Simulation summary

Calculations on the band of the scissor of NH2 bonded to Si (2 modes per cell) at the reacting site after the step N-H* + SiMe3(NMe2) → N-SiMe3* + HNMe2 on Si(100)-(2×1), with one NH2 and one H on each dimer, and every NH2 on the same side of the row (1.2 nm² cell) with DFT (PBEsol) (remark: the product may have lower forms) yield an intensity-weighted ⟨ν̃_harm⟩ of 1501 cm⁻¹.
With rev-vdW-DF2, we obtain for the band of the rock of CH3 bonded to C (mixed with the rock of CH2 bonded to C and N; the 3rd highest in wavenumber of 3 such; one mode per cell) at the reacting site after the step O-H* + Hf(NEtMe)4 → O-Hf(NEtMe)3* + HNEtMe on Q³ α-cristobalite SiO₂(101) surface (4.9 SiOH nm⁻²) (supercell cross-section 1.6 nm²) (remark: such values missed their lab check in r2SCAN+rVV10; the product may have lower forms) a harmonic frequency ω of 770 cm⁻¹.